Calculated properties

With PET-OMAD-S+D3(BJ) (machine-learned potential), we obtain for In4GeBi2Te (I-42m) a ΔH_f of 0.06 eV/atom. Calculations on BiSnAu2 (P-6m2, No. 187) with DFT-PBEsol yield a volume per atom of 23.9 A^3/atom. Calculations on Ni2Pt3Co2 (R3m, No. 160) with DFT-PBEsol yield a N(E) within ~0.2 eV of E_F of 1.261 states/eV per atom, a degree of spin polarisation around E_F of -62.77 % and a largest on-site spin moment of 1.842 Bohr magnetons. Calculations on V2NbGe (Ama2, No. 40) (on the lattice of NbV2Si) with DFT-PBEsol yield a K_0 of 219 GPa. Calculations on ordered Sn0.5Ge0.5Se (R-3m, No. 166) (+3% uniaxial strain along [11-20]) with PET-OMat-S (machine-learned potential) yield an energy difference ΔE with respect to the unstrained lattice of 3.418 meV/atom and a uniaxial stress σ (positive in tension) of 1.468 GPa. Calculations on Ga2In4P5As (P3m1, No. 156) (+3% uniaxial strain along [1-100]) with hybrid DFT (HSE06) yield a computed band-gap energy of 0.75 eV. Calculations on CuGeP2 (I-42d, No. 122) with DFT-PBEsol yield a ΔH_f of -0.05 eV/atom. Calculations on NiPdSi (P4/nmm, No. 129) with TPSS (remark: doubtful: it includes the strain energy of another functional's geometry) yield a ΔH_f of -0.68 eV/atom.